First-principles data

[r2SCAN meta-GGA] Al2Au2Th (P4/nmm): G = 55 GPa, Young modulus = 144 GPa
[r2SCAN meta-GGA] FeLaGe3 (213) (I4mm): surface energy = 1.10 J m-2
[r2SCAN meta-GGA] TiSc5N6 (C2/m): volume = 11.0 A^3/atom
[RPBE] Cd2Ni2MgTb2 (010) (Cmmm): H adsorption energy (RPBE) = -0.09 eV